When the copper indium tungsten oxide CuInW₂O₈ in P2 is calculated with PBE (remark: doubtful), the hole effective mass (harmonic mean over directions) is 3.111 mₑ. We ran optB88-vdW on the barium rhodium tantalum oxide Ba₃RhTaO₇ in I4mm (remark: doubtful) and found that its near-Fermi-level density of states (DOS, window half-width ≈ 0.4 eV) is 0.176 states/eV per atom. We ran PBEsol on cubic Rb₂AgSbCl₆ and found that its average volume per atom is 29.0 Å³/atom. We ran r2SCAN on the tin hafnium titanium oxide Sn₂HfTiO₆ in I4mm and found that its calculated band gap E_g is 1.82 eV. We ran PBE on MgZnSe2 in P4/mmm and found that its elastic constant C44 is 37.44 GPa, its Poisson's ratio (Hill) is 0.264, its isotropic aggregate V_P is 4.707 km s⁻¹, its aggregate shear-wave velocity V_S is 2.667 km s⁻¹ and its Debye temperature derived from elastic moduli is 324.4 K. We ran PBE on the magnesium zinc oxide MgZn₂O₃ in P6₃mc (under biaxial strain of +2% in the (101̄0) plane) and found that its hole effective mass (harmonic mean over directions) is 0.931 mₑ, its elastic strain energy is 5.279 meV atom⁻¹ and its average in-plane stress (tensile positive) is 3.561 GPa. When RuNiAl₂ intermetallic in P4/mmm (under biaxial strain of +3% in the (001) plane) is calculated with PBE, the strain along the (001) plane normal is -1.957 %. We ran r2SCAN on Cd₄Se₃Te in P3m1 (under uniaxial strain of +3% in the [0001] direction) and found that its elastic strain energy is 4.866 meV atom⁻¹ and its longitudinal stress in uniaxial tension (+) or compression (−) is 1.752 GPa. When Ag4CuAl5 in P-6m2 (-2.25% uniaxial strain along [0001]) is calculated with PET-MAD-S 1.6 (machine-learned potential), the elastic strain energy is 2.931 meV atom⁻¹ and the longitudinal stress in uniaxial tension (+) or compression (−) is -2.610 GPa. We ran PBEsol on Hf3SnO8 in Fmm2 and found that its formation energy from the elements is -3.15 eV atom⁻¹. We ran LDA on the indium copper oxide InCuO in Cmme and found that its formation energy from the elements is -0.60 eV atom⁻¹. When Al4Te2SeS in P3m1 (at 8 GPa) is calculated with MACE-MPA-0+D3(BJ) (machine-learned potential) (remark: without LO-TO splitting), the highest optical phonon frequency at Γ is 473 cm^-1. When the lead strontium hafnium oxide PbSrHf₂O₆ in Pmm2 (with the lattice vectors of BaSrHf₂O₆) is calculated with PBEsol, the calculated smallest direct gap is 3.171 eV. When alpha-Ti in P6₃/mmc (applied [0001]–[11̄00] shear of +3.6%) is calculated with PET-MAD-S 1.6 (machine-learned potential), the elastic strain energy is 1.699 meV atom⁻¹ and the shear stress component is 0.881 GPa. When MgZrO3 in I4/mcm is calculated with PBEsol, the electron effective mass is 0.32 mₑ. When the indium aluminum antimonide In₂AlSb₃ in I4̄m2 is calculated with PBEsol, the average volume per atom is 32.7 Å³/atom. When ZrNb₅CN₅ in P4mm (under uniaxial strain of -1.6% in the [001] direction) is calculated with MACE-MPA-0 (machine-learned potential), the average volume per atom is 11.3 Å³/atom. When a sheet of TlGaTe2 is calculated with PBE+D3, the calculated band gap E_g is 0.54 eV. When SnSi₃O₈ in Fmm2 is calculated with GLLB-SC, the calculated band gap E_g is 6.79 eV. We ran PBEsol on B20 RuGe in P213 (-2% uniaxial strain along [110]) and found that its average volume per atom is 14.0 Å³/atom. Experiment gives unstrained HfSe2 (P-3m1) a band gap of 1.1 eV. We ran HSE06@PBE on the hafnium selenide HfSe₂ in P2₁/c (under biaxial strain of -1% in the (100) plane) and found that its calculated band gap E_g is 1.44 eV. We ran PBE on ScAlIn2N4 in P2/m (-2% biaxial strain in the (001) plane) and found that its total (electronic + ionic) dielectric constant is 43.5. When Ca3Ag3AsP2 in P3 is calculated with PET-OMat-S (machine-learned potential), the bulk modulus is 64 GPa. When the gadolinium lanthanum nickel oxide Gd₂La₂Ni₃O₁₀ in I4/mmm is calculated with PBE+U, the formation energy from the elements is -2.62 eV atom⁻¹.